Simulation summary

When tetragonal NbP in #109 (NbAs-type structure, in shear on (001) along [110], other stresses relaxed) is calculated with DFT (r2SCAN), the minimum eigenvalue of the acoustic tensor at 21% shear strain is 11.0 GPa.